DFT results

[DFT-r2SCAN] tetragonal HgZn(SeCN)4 in I-4, tetragonal (remark: without LO-TO splitting): highest zone-center phonon frequency = 2212 cm-1
[DFT-r2SCAN] RhGa4Al in I4/mcm: plasma energy = 4.1 eV, root mean square Fermi speed = 0.52 ×10⁶ m/s, states of both spins at Fermi level = 0.39 per eV per atom, electron phonon coupling lambda = 0.84, transport electron phonon coupling = 0.83, phonon energy below which half of the transport coupling lies = 14 meV
[r²SCAN+SOC] orthorhombic magnesium orthosilicate in Cmc2_1, orthorhombic, free holes: Seebeck coefficient at 900 K (doping 1e+18 per cm³) = 844 μV/K, Seebeck coefficient at 900 K (doping 1e+19 per cm³) = 646 μV/K, Seebeck coefficient at 900 K (doping 1e+20 per cm³) = 448 μV/K, Seebeck coefficient at 900 K (doping 1e+21 per cm³) = 252 μV/K
[DFT-r2SCAN] orthorhombic phosphenic fluoride in P2_12_12_1, orthorhombic: powder d = 0.06 pm/V, largest d with pump and harmonic polarised alike = 0.08 pm/V, Miller ratio = 0.025 pm/V